crystal	space group	system	functional	mean nearest-neighbor separation [Å]	height difference between the highest and lowest nuclei in the film [Å]	minimum interatomic distance [Å]
Hf3C2N	Immm	(010) slab, slab thickness = 6.8 Å	GGA-PBEsol	2.231	4.610	2.180